Crystal  Space group  Method  B0 [GPa]
Al2B2O7Rb2  P21/c  DFT (r2SCAN)  38
half-Heusler RhSnTa  -  DFT (r2SCAN)  181
CoIn3La3Si2  P-62m  DFT (r2SCAN)  71
Ba2Ga3Sn4Zn  P-4m2  DFT (r2SCAN)  48
Fe6P4Zn  Amm2  DFT (r2SCAN)  123
Ba2Mn3O7Y  Pmmm  r2SCAN+U  121
AgF5Mg2  Cmcm  DFT (r2SCAN)  77
BiRhTe  P213  DFT (r2SCAN)  103
ScPd2Pb  Fm-3m  DFT (r2SCAN)  122
C-type chromium(III) metaphosphate  -  r2SCAN+U  63
LaTi2Zn9  R-3m  DFT (r2SCAN)  97
Al2AuPdTi2  P-6m2  DFT (r2SCAN)  144
EuGe4In2Ir4  I-42m  DFT (r2SCAN)  149
Ge4Sn2Te7  R-3m  r2SCAN+rVV10  36
CoGaAl  Pnma  DFT (r2SCAN)  115
B4HoOs  Pbam  DFT (r2SCAN)  249